Computed values

When Cu3Ta7O19 [P6_3/m] is calculated with r2SCAN+U, of the electrons alone, at long wavelengths, the refractive index is 2.394 and the birefringence is 0.062.

When Ba12Hf6Zr5TiO36 [C2/m] is calculated with r2SCAN, of the electrons alone, at long wavelengths, the refractive index is 2.123 and the birefringence is 0.001.

We ran r2SCAN, of the electrons alone, at long wavelengths on Ba2YSb3Te8 [P21/m] and found that its refractive index is 3.747 and its birefringence is 0.403.

When Zn16Zr15TiN32 [Pm] is calculated with r2SCAN, of the electrons alone, at long wavelengths, the refractive index is 2.590 and the birefringence is 0.105.

When Ti3O5 (C2/m) is measured, the refractive index is 2.19 (at 589 nm, least principal value). When gamma-Ti3O5 [C2/c] is calculated with PBEsol+U, of the electrons alone, at long wavelengths, the refractive index is 2.425 and the birefringence is 0.162.

We ran PBEsol+U, of the electrons alone, at long wavelengths on Rb4Mn3ZrO2F10 [P4/mmm] and found that its refractive index is 1.686 and its birefringence is 0.110.

When CsAl2TaO6 [I41/a] is calculated with HSE06, of the electrons alone, at long wavelengths, the refractive index is 1.561 and the birefringence is 0.009.

When Mg8TiSn7N16 [P1] is calculated with r2SCAN, of the electrons alone, at long wavelengths, the refractive index is 2.336 and the birefringence is 0.073.

When Ca2CrVO6 [P2_1/c] is calculated with HSE06, on the structure from r2SCAN+U, of the electrons alone, at long wavelengths, the refractive index is 2.471 and the birefringence is 0.031.

We ran PBEsol+U, on the structure from r2SCAN+U, of the electrons alone, at long wavelengths on FeTi2SbO8 [C2/m] and found that its refractive index is 2.604 and its birefringence is 0.254.

When LaFeF6 [R-3] is calculated with HSE06, on the structure from r2SCAN+U, of the electrons alone, at long wavelengths, the refractive index is 1.659 and the birefringence is 0.053.

When perovskite MnVO3 [Pnma] is calculated with HSE06, on the structure from r2SCAN+U, of the electrons alone, at long wavelengths, the refractive index is 2.587 and the birefringence is 0.241.

When Ag2CuO4 [P2_1/c] is calculated with HSE06, on the structure from r2SCAN+U, of the electrons alone, at long wavelengths, the refractive index is 2.906 and the birefringence is 0.799.

We ran HSE06, of the electrons alone, at long wavelengths on CdTi3O7 [Cc] and found that its refractive index is 2.287 and its birefringence is 0.111.

We ran HSE06, of the electrons alone, at long wavelengths on Ti2PoO6 [Pnma] and found that its refractive index is 2.453 and its birefringence is 0.051.

We ran r2SCAN+U, of the electrons alone, at long wavelengths on WMoO6 [P-1] and found that its refractive index is 2.319 and its birefringence is 0.375.